formula	space group	case	method	result	observed
calcite CaCO3	R-3c	Cl(O) defect, 1/24 substitution	r2SCAN meta-GGA	lattice constant a 5.090 Å; lattice constant c 17.22 Å; mean distance from the doped site to its nearest neighbour 2.406 Å; change in volume per atom 4.260 %	-
RuO2	P42/mnm	-	DFT (PBEsol)	lattice constant a 4.468 Å; lattice constant c 3.093 Å	a = 4.51, c = 3.11 Å (tetragonal)
Fe1 Li2 Mn1 O4	Pmm2	-	DFT (PBEsol)	lattice constant a 2.779 Å; lattice constant b 4.035 Å; lattice constant c 5.820 Å	-
VTaC2	P4/mmm	O substituting for C (next to 4 Ta and 2 V), 1 in 16	DFT (PBEsol)	lattice constant a 3.053 Å; lattice constant c 4.312 Å; mean distance from the doped site to its 6 nearest neighbours 2.278 Å; change in volume per atom 0.235 %	-
Cs2FI	P4/mbm	S substituting for I, 1 in 8	r2SCAN meta-GGA	lattice constant a 8.828 Å; lattice constant c 4.175 Å; mean distance from the doped site to its 14 nearest neighbours 4.058 Å; change in volume per atom -1.658 %	-
In1 N6 Sc5	C2/m	-	DFT (PBE)	lattice constant a 5.577 Å; lattice constant b 9.654 Å; lattice constant c 5.575 Å; density 4.974 g/cm³; mean distance to the nearest neighbour 2.225 Å; β of the conventional cell 109.5 °	-
Al2 Ni1 Pt1	I4/mmm	-	r2SCAN meta-GGA	lattice constant a 4.142 Å; lattice constant c 12.33 Å	-
ordered Hf0.5Zr0.5O2	Pmmn	-	DFT (PBE)	lattice constant a 3.612 Å; lattice constant b 3.612 Å; lattice constant c 10.52 Å; density 8.073 g/cm³; mean distance to the nearest neighbour 2.076 Å; shortest distance between two atoms 2.073 Å	-
Mo5 W1	P2/m	-	DFT (PBEsol)	lattice constant a 2.715 Å; lattice constant b 4.438 Å; lattice constant c 7.668 Å; β of the conventional cell 90.07 °	-
Co1 Ni1 Si4	R-3m	-	DFT (PBE)	lattice constant a 3.803 Å; lattice constant c 18.67 Å	-
ordered Si0.5Sn0.5	R-3m	Al(Sn) defect, 7.14% Al substitution	DFT (PBEsol)	lattice constant a 4.132 Å; lattice constant c 21.29 Å; mean distance from the doped site to its 4 nearest neighbours 2.551 Å; change in volume per atom -1.744 %	-
rhombohedral graphite (C)	R-3m	B(C) defect, 2% B substitution	rev-vdW-DF2	lattice constant a 2.474 Å; lattice constant c 9.960 Å; mean distance from the doped site to its 3 nearest neighbours 1.492 Å; change in volume per atom 1.082 %	-
ordered PtS0.5Se0.75Te0.75	P3m1	P(Te) defect (site 2 of 3), 1/9 substitution	PBE+D3(BJ)	lattice constant a 3.818 Å; lattice constant c 19.24 Å; mean distance from the doped site to its 3 nearest neighbours 2.374 Å; change in volume per atom -1.372 %	-
ordered Si1.5Ge1.5N4	Pm	-	DFT (PBEsol)	lattice constant a 7.844 Å; lattice constant b 3.006 Å; lattice constant c 7.872 Å; β of the conventional cell 119.6 °	-
Cl2 Sr1	Pnnm	-	DFT (PBEsol)	lattice constant a 6.616 Å; lattice constant b 6.650 Å; lattice constant c 4.445 Å	-
C2 Si1 Ti1	Cm	Sb(Si) defect (site 4 of 5), 10% Sb substitution	r2SCAN meta-GGA	lattice constant a 26.52 Å; lattice constant b 3.221 Å; lattice constant c 5.608 Å; mean distance from the doped site to its 4 nearest neighbours 2.105 Å; change in volume per atom 2.074 %	-
Cu1 Pd1 Sn2	Pnnm	-	DFT (PBEsol)	lattice constant a 5.267 Å; lattice constant b 7.042 Å; lattice constant c 4.099 Å; density 8.899 g/cm³; mean distance to the nearest neighbour 2.654 Å; shortest distance between two atoms 2.634 Å	-
Hf1 O5 W1	Pmma	-	DFT (PBE)	lattice constant a 7.450 Å; lattice constant b 3.853 Å; lattice constant c 6.302 Å	-
ordered Ga0.5Al0.5As0.25P0.75	Fmm2	-	DFT (PBEsol)	lattice constant a 7.790 Å; lattice constant b 7.799 Å; lattice constant c 11.00 Å	-
F6 Ni1 Rb2	Fm-3m	-	DFT (PBEsol)	lattice constant a 8.395 Å; density 3.858 g/cm³; mean distance to the nearest neighbour 2.055 Å; shortest distance between two atoms 1.790 Å	a = 8.44 Å (cubic)
stannite Cu2ZnGeS4	I-42m	-	r2SCAN meta-GGA	lattice constant a 5.281 Å; lattice constant c 10.62 Å	a = 5.342, c = 10.513 Å (stannite, 300 K)
tetragonal SrTiO3	-	-	DFT (PBEsol)	lattice constant a 5.496 Å; lattice constant c 7.816 Å; density 5.162 g/cm³; mean distance to the nearest neighbour 2.088 Å; mean distance from Ti to its 6 nearest neighbours 1.952 Å	a = 5.51, c = 7.798 Å (tetragonal, below 105 K); SrTiO3 (perovskite, Pm-3m): density = 5.12 g/cm³ (from unit-cell volume)
B2NP	Cm	-	DFT (PBEsol)	lattice constant a 15.03 Å; lattice constant b 2.867 Å; lattice constant c 4.776 Å; density 3.225 g/cm³; mean distance to the nearest neighbour 1.672 Å; β of the conventional cell 90.11 °	-
Al2 Cu1 Ru1	Cmme	Pt(Cu) defect, 1/8 substitution	DFT (PBEsol)	lattice constant a 5.080 Å; lattice constant b 8.140 Å; lattice constant c 5.124 Å; mean distance from the doped site to its 12 nearest neighbours 2.697 Å; change in volume per atom 0.861 %	-